Within HSE06 on r2SCAN geometries, an In atom (bonded to 5 O; 2.83 Å from the defect) at interstitial H (charge -1; as H on metal; nearest metals In at 1.8 Å, In at 2.0 Å, In at 2.8 Å, In at 3.2 Å and In at 3.3 Å) in amorphous In₂O₃ (remark: such values missed their lab check, which had only other elements; a learned potential made the glass; usually not the lowest form at this charge) is found to have a nuclear quadrupole interaction constant C_Q(¹¹⁵In) of -108 MHz.
Within DFT-r2SCAN, an In atom (bonded to 5 O; 2.84 Å from the defect) at an O vacancy holding one H (charge +1; as H on metal; the missing O was bonded to 2 In, 1 Ga and 1 Zn; nearest metals Ga at 1.8 Å, Zn at 2.2 Å, In at 2.6 Å, In at 2.8 Å and Ga at 3.3 Å) in amorphous InGaZnO4 (cooled at 270 K/ps) (remark: such values missed their lab check, which had only other elements; a learned potential made the glass) is found to have a nuclear quadrupole interaction constant C_Q(¹¹⁵In) of -319 MHz and a quadrupolar asymmetry of 0.68.
Within HSE06 on r2SCAN geometries, an In atom (bonded to 4 O; to 5 O without the defect; 2.16 Å from the defect) at an O vacancy (charge 0; the missing O was bonded to 2 In and 1 Zn; nearest metals In at 1.3 Å, In at 2.2 Å, Zn at 2.8 Å, Ga at 3.2 Å and In at 3.5 Å) in amorphous In-Ga-Zn-O (In:Ga:Zn = 3:1:1) (remark: such values missed their lab check, which had only other elements; a learned potential made the glass; includes a lasting rearrangement of the glass; the sign means little, as η is near 1) is found to have a nuclear quadrupole interaction constant C_Q(¹¹⁵In) of 288 MHz.
An In atom (bonded to 5 O; 3.72 Å from the defect) at an O vacancy holding one H (charge +1; as H on metal; the missing O was bonded to 3 In and 1 Ga; nearest metals In at 2.0 Å, Ga at 2.0 Å, In at 2.7 Å, In at 3.3 Å and Ga at 3.6 Å) in amorphous In-Ga-Zn-O (In:Ga:Zn = 2:1:1) was studied in DFT-r2SCAN (remark: such values missed their lab check, which had only other elements; a learned potential made the glass), where its nuclear quadrupole interaction constant C_Q(¹¹⁵In) equals 173 MHz and its quadrupolar asymmetry equals 0.63.
An In atom (bonded to 6 O; 3.52 Å from the defect) at an O vacancy (charge 0; the missing O was bonded to 3 In; nearest metals In at 1.9 Å, In at 2.0 Å, In at 2.3 Å, In at 3.5 Å and In at 3.8 Å) in amorphous In-Ga-Zn oxide (In:Ga:Zn = 10:1:1) was studied in DFT-r2SCAN (remark: such values missed their lab check, which had only other elements; a learned potential made the glass; it may ionize in a larger cell), where its nuclear quadrupole interaction constant C_Q(¹¹⁵In) equals -65 MHz and its quadrupolar asymmetry equals 0.65.
Within DFT-r2SCAN, an In atom (bonded to 5 O; 2.47 Å from the defect) at an O vacancy (charge +2; the missing O was bonded to 3 In; nearest metals In at 2.3 Å, In at 2.4 Å, In at 2.5 Å, In at 2.8 Å and Ga at 3.7 Å) in indium gallium oxide (amorphous, 3 In per 1 Ga) (remark: such values missed their lab check, which had only other elements; a learned potential made the glass) is found to have a nuclear quadrupole interaction constant C_Q(¹¹⁵In) of 193 MHz and a quadrupolar asymmetry of 0.22.
An In atom (bonded to 6 O at 2.10 to 2.59 Å) in amorphous In-Ga-Zn-O (In:Ga:Zn = 3:1:2) (defect-free, quenched sample 1) was studied in r2SCAN with semicore states (remark: such values missed their lab check, which had only other elements; a learned potential made the glass), where its nuclear quadrupole interaction constant C_Q(¹¹⁵In) equals -265 MHz.